Simulation summary

SnPdPtMn [#216], P = 4 GPa; CHGNet 0.3.0 (machine-learned potential); V/N: 16 Å³/atom
Ti$_{7}$Cu$_{4}$Co [#35]; EAM (force field); V/N: 15 Å³/atom
CdZnS2 [P3m1]; DFT-PBEsol; V/N: 22 Å³/atom
ZrCoNiCu [Pmmm]; SevenNet-0 (machine-learned potential); V/N: 14 Å³/atom
C5H5FIN [P21/m]; HSE06+D3; V/N: 14 Å³/atom
InSn$_{4}$AuSb$_{4}$ [#3], uniaxial strain ε = -0.5% along [001]; PET-OMat-S (machine-learned potential); V/N: 28 Å³/atom
SnY$_{2}$GeO$_{7}$ [#8]; MACE-MPA-0 (machine-learned potential); V/N: 15 Å³/atom
Au$_{3}$La$_{3}$Sb$_{4}$ [#220]; DFT-r2SCAN; V/N: 27 Å³/atom